Computed values

Compound  Space group  System  Theory  Remark  Result
aqueous conversion of [Ta(C7H5O2)(OH)4(H2O)] (distorted octahedral, singlet, ligand bound by 1 carboxyl O) to [Ta(C7H5O2)(OH)4] (octahedral, singlet, ligand bound by 2 carboxyl O)  -  balanced by liquid water; ligand, in any protonation state: benzoate  ωB97M-V/SMD//B3LYP-D4 with no outer waters  not checked against measurements  standard ΔG at 25 °C 7.0 kJ/mol
S substituting for Cu at the (211) twin boundary in θ-CuAl2  -  1.36 solute atoms/nm²  PBEsol  not checked against measurements; may include another fault beside the boundary  E_seg at the most stable site vs. the same site type in bulk CuAl2 (negative if bound) -0.58 eV
Mg-substituted polar orthorhombic Hf0.5Zr0.5O2 with Mg on 3.12% of cation sites and 1.56% of the O sites vacant to compensate it  -  film constrained in plane to the (111) net of the polar phase, biaxially strained by -2%, own lowest-energy orientation, alloy modeled by one Zr16Hf15MgO63 SQS  PBEsol  not checked against measurements  energy referenced to the polar Pca21 film 0.0 meV per formula unit
HfO2 (Pca2₁)  -  film orientation (111), +1% biaxial strain, lowest unconstrained path located for switching 32 formula units  r2SCAN  not checked against measurements  ΔEsw (switching barrier) 64.9 meV per formula unit
fluorinated monoclinic ZrO2(-111), with 18.0 F per nm²  -  etch step HF(g) → F (on 1 Zr) + H (on 1 O) (HF splitting its H-F bond, starting over Zr and O), 1.33 nm² slab model  r2SCAN+rVV10  the surface is metastable, as it has a lower form; charges from the smooth valence density  overall Bader (AIM) charge on the atoms of gas-phase origin at the TS geometry 0.04 e
isolated H⁰–Ru⁰ atom pair  -  lowest state found, head-on (180° c.m. scattering), c.m. energies  scalar-relativistic MP2  not checked against measurements  distance of closest approach at 1 eV 1.096 angstrom; distance of closest approach at 3 eV 1.027 angstrom; distance of closest approach at 10 eV 0.886 angstrom; distance of closest approach at 30 eV 0.712 angstrom; distance of closest approach at 100 eV 0.512 angstrom; distance of closest approach at 300 eV 0.3422 angstrom
Cr single atom on defective free-standing 1H-MoTe2 monolayer with one missing Mo atom  -  at its most stable site  r2SCAN+rVV10  -  absolute out-of-plane displacement from the sheet mid-plane 0.00 angstrom; QB(Cr) 0.86 e; Hirshfeld moment on Cr 2.42 μ_B; total magnetic moment 0 μ_B; shortest Cr-Te distance 2.68 angstrom
decomposition of chemisorbed or physisorbed CH2CC to surface-bound CHCC and H on Al/Ni-terminated NiAl(110)  -  -  rev-vdW-DF2  -  carbon-hydrogen distance in the activated complex (bond being broken) 1.65 angstrom; abs(ν_imag) at the TS, rigid slab 841 cm^-1; net charge on the adsorbate at the saddle point (Bader partitioning) -1.91 e; E_ZPE(TS) − E_ZPE(IS) -0.16 eV
hexagonal lanthanum oxide  #164  antimony dopant on a lanthanum site, charge state 0  r2SCAN  -  4-atom average of the O net atomic charge (Bader) at 2.1 Å from the defect center -1.36 e; Bader charge of one O atom 3.1 Å from the defect center -1.41 e; 2-atom average of the O net atomic charge (Bader) at 3.2 Å from the defect center -1.41 e; 3-atom average of the La net atomic charge (Bader) at 3.7 Å from the defect center 2.10 e; Bader charge of one O atom 3.9 Å from the defect center -1.37 e; 4-atom average of the La net atomic charge (Bader) at 3.9 Å from the defect center 2.10 e
surface-bound SiH3N(C(CH3)(NCH(CH3)2))(CH(CH3)2) on the Si-terminated (111) facet of NiSi2  -  -  rev-vdW-DF2  this method missed its lab check on binding energies  harmonic Gibbs free energy of adsorption at 10 Pa and 200 °C 0.76 eV; harmonic Gibbs free energy of adsorption at 10 Pa and 300 °C 1.05 eV; harmonic Gibbs free energy of adsorption at 10 Pa and 400 °C 1.33 eV
single adatom of Mo on Ru(0001) with one quarter of its top-layer sites taken by Pb  -  -  PBEsol  the same calculation in r2SCAN+rVV10 missed its lab check on metal adatoms; the added element's arrangement is assumed; one such structure, met by chance  E_ads relative to the isolated atom, incorporated or surface-restructured configuration -7.863 eV
the reaction SiClF3* → SiF3* + Cl* on Si-terminated hexagonal MoSi2(10-11)  -  -  harmonic transition-state theory on optB88-vdW//rev-vdW-DF2  the same calculation in rev-vdW-DF2 missed its lab check on barriers  log10(k1/s⁻¹), forward step, T = 200 °C 4.1; log10(k1/s⁻¹), forward step, T = 300 °C 5.5; log10(k1/s⁻¹), forward step, T = 400 °C 6.5; log10 of the backward rate constant in site⁻¹ s⁻¹ at 300 °C and unit coverages -0.4; log10 of the reaction probability per gas-surface collision at 300 °C -7.3
TiSi2(111) surface reaction SiH4* → SiH3* + H* (C54 structure, Si-terminated slab, 10.3 at./nm² of preadsorbed Cl)  -  lateral cell area: 1.36 nm²  harmonic transition-state theory on optB88-vdW//rev-vdW-DF2  the same calculation in rev-vdW-DF2 missed its lab check on clean surfaces' barriers; the surface itself rearranges; the layer rearranges into a lower form than its reference; an adsorbed state may be short-lived; the layer has a lower arrangement that the search missed; counts from the reactant's rearranged layer; the top may be too high, as its layer is in a higher form than the reactant's; may include a further rebuilding of the surface  log10 of the backward rate constant in site⁻¹ s⁻¹ at 300 °C and unit coverages 5.0
3C-SiC  F-43m  Ni on Si's site, net spin 1 μB at charge +1 and 2 μB at charge 0  HSE06 + one-dimensional multiphonon theory  from an extrapolated curve; such values missed their lab check badly, and real capture can be far faster  hole-capture cross section of the 0 charge state at 300 K, direct multiphonon process 4.4e-16 cm²; hole-capture cross section of the 0 charge state at 150 K, direct multiphonon process 5e-16 cm²; hole-capture cross section of the 0 charge state at 450 K, direct multiphonon process 4.7e-16 cm²; Cp (300 K, direct multiphonon capture, defect charge q = 0 before capture) 3.9e-09 cm³/s; thermal activation energy of σp near 300 K, hole capture by the defect in charge state 0 0.00 eV
zinc-blende GaAs  F-43m  C on As's site, charge -1  HSE06  -  nearest-neighbor C–Ga distance (4 Ga atoms) 2.06 angstrom; C–Ga stretching force constant for the 4 nearest Ga neighbors 6.8 eV/Å²
the gas-phase reaction cyclo[CHCHCHCHCHCHCHCH] → cyclo[CCHCHCCHCHCHCH] + H2  -  -  ωB97M(2)//PBE0-D3(BJ)  not checked against measurements  enthalpy of reaction at 298 K 291.2 kJ/mol